First-principles data

Crystal  Symmetry  Functional  Imaginary part of the dielectric constant due to interband transitions at 0.5 eV  Imaginary part of the dielectric constant due to interband transitions at 0.75 eV  Imaginary part of the dielectric constant due to interband transitions at 1 eV  Imaginary part of the dielectric constant due to interband transitions at 1.25 eV  Imaginary part of the dielectric constant due to interband transitions at 1.5 eV  Imaginary part of the dielectric constant due to interband transitions at 2 eV
BaNi$_2$Sn$_2$  P4/nmm  r²SCAN  77  46  30  22  16  10
MgRhCu  Imma  r²SCAN  68  48  36  24  24  17